amorphous phase of Ru$_{54}$W$_{36}$C$_{10}$, melted and then quenched / GGA-PBEsol (remark: a learned potential made the glass) / typical distance from C to the nearest C 3.25 Å / typical distance from C to the nearest W 2.12 Å / typical distance from C to the nearest Ru 2.04 Å / typical distance from W to the nearest W 2.72 Å / typical distance from W to the nearest Ru 2.55 Å / typical distance from Ru to the nearest Ru 2.57 Å
oxygen interstitial defect in amorphous In-Ga-Zn oxide of metal composition In:Ga:Zn = 3:1:1, site whose q = 0 relaxed structure is a peroxide, cation distances 1.99 Å (Zn) and 2.18 Å (In) for one O, 2.15, 2.24 and 2.64 Å (all In) for the other / HSE06 (relaxed in HSE06) (remark: a learned potential made the glass; not checked against measurements, and a related check on crystals missed; one site in one model; includes a lasting rearrangement of the glass) / transition level below conduction band (-1/-2) 1.04 eV / transition level above valence band (0/-2) 1.72 eV / transition level above valence band (-1/-2) 1.19 eV
vacuum-separated Hf$_{0.5}$Zr$_{0.5}$O$_2$ (101) slab containing 8 cation planes and constructed from the nonpolar orthorhombic structure (space group Pbcn), cations ordered in alternating Hf and Zr planes, 3 H$_2$O added to each face of the 41 Å² surface cell, Miller indices for a 4.9 × 5.7 × 5.2 Å cell / r2SCAN+rVV10 (remark: not checked against measurements) / mean bond length of O bound to 2 cations (at the surface) 2.00 Å / mean Bader charge of O bound to 2 cations (at the surface) -1.29 e / mean bond length of O bound to 3 cations (at the surface) 2.11 Å / mean Bader charge of O bound to 3 cations (at the surface) -1.33 e / mean bond length of OH bound to 1 cation (at the surface) 2.06 Å / mean Bader charge of OH bound to 1 cation (at the surface) -0.69 e
tetragonal (P42/nmc) ZrO2 with Ho on 6.25% of the cation sites and compensating vacancies on 1.56% of the O sites, stress-free, one quasi-random Zr30Ho2O63 cell / HSE06 on r2SCAN+rVV10 geometries (remark: not checked against measurements; 4f levels left out) / highest filled level relative to the polar Pca21 phase's (aligned at the anions) -0.12 eV / lowest empty level relative to the polar Pca21 phase's (aligned at the anions) 0.69 eV